zinc and zirconium co-doped AlN, hexagonal BN-like polymorph with planarity enforced, 16.7% and 16.7% of cation sites respectively, cell and ions relaxed to zero stress, single Al32Zn8Zr8N48 SQS cell | r2SCAN+rVV10 | average effective coordination number of Al: 4.3 | mean bond length around Al: 1.953 Å | average effective coordination number of Zn: 4.4 | mean bond length around Zn: 2.080 Å | average effective coordination number of Zr: 4.7 | mean bond length around Zr: 2.100 Å
aqueous [CeBr(H2O)8]²⁺, tricapped trigonal prismatic, doublet | ωB97M-V/SMD//B3LYP-D4 with no outer waters | HOMO level: -9.317 eV | orbital energy of the possibly diffuse LUMO: 0.196 eV | Gibbs energy of solvation in a continuum solvent: -966.9 kJ mol⁻¹ | μ about the COM: 19.15 D
a-HfO2 with a surface OH coverage of 6.7 per nm², reaction [C2H3O2]* + Hf(NEtMe)4 → NEtMe* + [C2H3O2]Hf(NEtMe)3* (Hf(NEtMe)4 = tetrakis(ethylmethylamido)hafnium) at a full inhibitor layer of acetic acid (bound by AcOH + OH* → C2H3O2* + H2O; 6.7 per nm²), less one molecule per cell,, 1.19 nm² supercell | ωB97M-V//r2SCAN+rVV10 (remark: not checked against measurements; one patch of a glass that a learned potential made) | E(adsorbed products) − E(separated reactants): 0.32 eV
gas-phase dissociative electron attachment e⁻ + AlH(nPr) → AlH + nPr⁻ | CCSD(T)//ωB97X-D3(BJ) (remark: not checked against measurements) | E_th (thermochemical, 0 K): 1.74 eV